Calculated properties

Sn4SSe3 (C2/m), -0.8% uniaxial strain along [001]; PBEsol; energy relative to the unstrained cell 0.356 meV/atom; uniaxial stress, positive in tension -0.470 GPa
Ge2Bi2Te5 (Cm), +0.8% biaxial strain in the (100) plane; PBEsol; energy relative to the unstrained cell 1.105 meV/atom; mean in-plane stress, positive in tension 0.758 GPa
chalcopyrite ZnSnP2 (I-42d), -2% biaxial strain in the (001) plane; PBEsol+D3(BJ); energy relative to the unstrained cell 6.406 meV/atom; mean in-plane stress, positive in tension -2.398 GPa
beta-beryllium oxide, biaxial ε∥ = +0.5%, (001) plane; PBEsol; energy relative to the unstrained cell 0.373 meV/atom; mean in-plane stress, positive in tension 2.027 GPa